DFT results

| Formula | Symmetry | Theory | Formation enthalpy [eV atom⁻¹] |
|---|---|---|---|
| MgSnO2F2 | Pca21 | r²SCAN | -2.8 |
| half-Heusler SnGaLi | - | r²SCAN+rVV10 | -0.2 |